We ran RPBE//rev-vdW-DF2 on the reaction RuO(EtCp)* → Ru(EtCp)* + O* on Ru(10-15) (remark: this method puts whole depositions too far uphill) and found that its reaction energy (each species adsorbed separately) is -1.06 eV.
We ran rev-vdW-DF2 on cyclo[C(CHCH)CCHCHCHCH]* + O* → cyclo[C(CHCH)CCCHCHCH]* + OH* on Mo(321) (remark: not checked against measurements) and found that its reaction energy (each species adsorbed separately) is -0.19 eV.